Calculated properties

rSCAN gives α-Mg2C3 ((001) biaxial strain, ε = +2%) (remark: doubtful) a hole mass (harmonic mean over directions) of 1.216 m_e.
SCAN gives HfCl4 (P2/c) (remark: doubtful) a hole mass (harmonic mean over directions) of 1.726 m_e.
r2SCAN+D3(BJ) predicts that C5H5Cl3Ti (P21/m) (external pressure of 0.5 GPa) has a hole mass (harmonic mean over directions) of 3.545 m_e.
r2SCAN+rVV10 gives CdSiO3 (Pmma) (remark: doubtful) a hole mass (harmonic mean over directions) of 2.739 m_e.